Simulation summary

MgO in Fm-3m, F on O's site next to N on O's site, in its lowest form at each charge
functional: r²SCAN
remark: not checked against measurements
(+/0) defect level above the top of the valence band: 1.31 eV
pressure coefficient of ε(+1/0) − E_V: 1 meV/GPa
pressure coefficient of the depth of the (+1/0) charge transition level below the conduction band edge: 60 meV/GPa

fluorine substituting for oxygen in amorphous InGaZnO₄ with a low density of 5.24 g/cm³, O site originally coordinated by two Ga at 1.82 and 1.89 Å and one Zn at 2.03 Å
functional: HISS
remark: a learned potential made the glass; not checked against measurements; one site in one model; includes a lasting rearrangement of the glass
(+/−) defect level below the bottom of the conduction band: -0.31 eV

amorphous SiO₂ with 4.1 OH/nm², reaction MoCl5 → MoCl4* + Cl*, supercell area 1.45 nm², p_gas = 10 Pa
functional: transition-state theory on rev-vdW-DF2//r²SCAN+rVV10
remark: this method missed its lab check on sticking probabilities; one patch of a glass that a learned potential made; the slab has a lower form; with estimated vibrations
log10 of the site-normalized net reaction rate in s⁻¹ at 150 °C, with competing channels neglected: -25.5
log10 of the site-normalized net reaction rate in s⁻¹ at 250 °C, with competing channels neglected: -20.8
log10 of the site-normalized net reaction rate in s⁻¹ at 350 °C, with competing channels neglected: -17.5
log10 of the site-normalized net reaction rate in s⁻¹ at 450 °C, with competing channels neglected: -15.2

P21/c phase of HfO₂, polar-phase (011) in-plane lattice, ε_∥ = -2%, this phase in its lowest-energy epitaxial orientation
functional: GGA-PBEsol
remark: not checked against measurements
mean static k value at fixed strain: 20.4
static permittivity normal to the film (at fixed strain, with its long axis at about 45° to the film's normal, its twofold axis in the film's plane and the normal within its acute angle): 17.9
ε_∞ (mean): 4.94
lowest principal low-frequency permittivity at constant strain, electronic plus ionic: 15.7
intermediate principal static dielectric constant at constant strain: 20.6
ε_max^S (static, largest principal value): 24.9

tetragonal P42/nmc ZrO₂ with Ge substituting 12.5% of the cations, zero pressure, one Zr₂₈Ge₄O₆₄ SQS
functional: r²SCAN+rVV10
remark: the tetragonal cell is distorted, and is tetragonal only on average
volumetric mass density: 6.020 g/cm³
effective polar phonon wavenumber: 243 cm-1

initially bare bixbyite In2O3(111), after adsorbing 0.6 HBr per nm², 1.78 nm² cell
functional: r²SCAN+rVV10
remark: from a provisional projection
⟨ICOHP⟩ of intact In–O back bonds, before modification, surface In sites taking up 1 added Br: -3.83 eV
mean ICOHP of the intact In–O back bonds after modification, for surface In bonded to 1 added Br: -3.53 eV

gaseous B(OiPr)3⁺, doublet, rearranged, cation of: triisopropoxyborane
functional: ωB97X-D3(BJ)
shortest B–O interatomic distance: 1.320 Å

CHCHCHCCH* → CHCCHCHC* + H* on Ru(10-11)
functional: rev-vdW-DF2
length of the breaking C-H bond in the transition state: 1.61 Å
magnitude of the TS imaginary frequency with the slab atoms held fixed: 798 cm-1
net Bader charge of the adsorbate at the transition state: -1.04 e
zero-point energy contribution to the forward activation barrier: -0.12 eV